## Be2 Cu3 Y1 (No. 191), spin-orbit: if heavy
r2SCAN results
minimum eigenvalue of the electron-phonon resistivity tensor ρe-ph at 300 K: 16.30 uOhm cm
electrical resistivity anisotropy ratio (max/min): 1.03
phonon-limited resistivity at 77 K from the Ziman formula (r2SCAN, including any spin-orbit correction): 3.03 uOhm cm
phonon-limited TCR at 300 K (r2SCAN, including any SOC correction): 0.367 % per K
Drude relaxation time at 300 K (r2SCAN, with any spin-orbit correction): 6.3 fs
r2SCAN plasma energy including any spin-orbit correction: 6.83 eV